First-principles data

[PET-OMAD-S (machine-learned potential)] Cd4SSe2Te in P-4m2: volume per atom = 28.7 Å^3/atom
[PET-OMat-S (machine-learned potential)] MgMn3STe3 in Amm2 (remark: not the ground state): minimum optical phonon frequency ω_min at the Γ point (imaginary modes negative) = 36.05 cm⁻¹
[DFT (PBEsol)] spinel cadmium indate in Fd3̄m, +1% uniaxial strain along [001] (remark: without LO-TO splitting): highest optical phonon frequency at Γ = 579 cm⁻¹
[r²SCAN+D3(BJ)] ZrTa3Si3GeTe4 in Cm: DOS near EF (about ±0.4 eV) = 0.361 states/eV per atom, Γ-point frequency of the computational cell's topmost phonon branch = 409.6 cm⁻¹, E_mix (ref. ZrTa₃Si₄Te₄ and ZrTa₃Ge₄Te₄, both I4mm) = 1.874 meV atom⁻¹